ωB97M-V/SMD//B3LYP-D4 predicts that the third transition state in the aqueous cleavage of the Si-Si bond of Si(OH)3-Si(SiH3)(GeH3)2 (a cluster model of SiGe) by water (3 further explicit waters, in pure water, associative path; at this point: H transfer) has an intrinsic atomic orbital charge on the central Si of 1.96 e and an intrinsic atomic orbital charge on the leaving Si of -0.33 e. ωB97M-V/SMD//B3LYP-D4 predicts that the third transition state in the aqueous cleavage of the Si-Si bond of SiH(SiH3)(OH)-SiH3 (a cluster model of silicon) by NH2O⁻ (3 further explicit waters, etchant at 1 mol/L, associative path; at this point: H transfer) has an intrinsic atomic orbital charge on the central Si of 1.20 e and an intrinsic atomic orbital charge on the leaving Si of -0.06 e. ωB97M-V/SMD//B3LYP-D4 gives the second transition state in the aqueous cleavage of the Si-Si bond of SiH-Si at a corner of a ten-atom cage cut from silicon and capped with H, as on a (111) face (a cluster model of silicon) by water (helped by NH3) (3 further explicit waters, etchant at 1 mol/L, direct path with no adduct; at this point: H transfer) an intrinsic atomic orbital charge on the central Si of 0.70 e and an intrinsic atomic orbital charge on the leaving Si of -0.08 e. ωB97M-V/SMD//B3LYP-D4 gives the fourth transition state in the aqueous cleavage of the Si-O bond of SiF$_{3}$-OSi(OH)$_{3}$ (a cluster model of SiO$_{2}$) by H$_{3}$PO$_{4}$ (1 further explicit water, etchant at 1 mol/L, associative path; at this point: Si-O breaks) an intrinsic atomic orbital charge on the central Si of 2.05 e and an intrinsic atomic orbital charge on the leaving O of -0.90 e.